Calculated properties

intermetallic Zr$_3$Co$_2$Pd$_2$Sn$_3$ (I$\bar{4}$m2); r²SCAN (remark: the magnetic order is undecided); net magnetic moment 0.2 μB/atom